First-principles data

crystal	method	calculated band gap Eg [eV]
NiAs-type niobium(II) sulfide	GW (G0W0@PBEsol)	0.00